First-principles data

Within hybrid DFT (HSE06), a neutral missing S atom (site 2 of 4) in rhombohedral Zn7S4Te3 (R3m, #160) (42-atom supercell, referenced to the pure elements) (remark: doubtful: it includes the strain energy of another functional's geometry) is found to have a defect formation energy of 4.03 eV.

Within hybrid DFT (HSE06), tetragonal MnCo4Ni4 (I4/mmm, #139) is found to have a theoretical band gap of 0.00 eV.

tetragonal Ru2Ge3 (P-4c2, #116) was studied in DSH, where its theoretical widest gap near the Fermi level equals 0.566 eV and its theoretical gap between filled and empty levels equals 0.566 eV. When it is measured, the band gap is 0.34 eV (tetragonal (high-temperature), high-temperature phase, from resistivity, resistivity vs temperature).

monoclinic Cd5SeS2Te2 (Cm, #8) was studied in hybrid DFT (HSE06), where its mean distance from S to its 4 nearest neighbours equals 2.584 Å and its mean distance from Se to its 4 nearest neighbours equals 2.668 Å.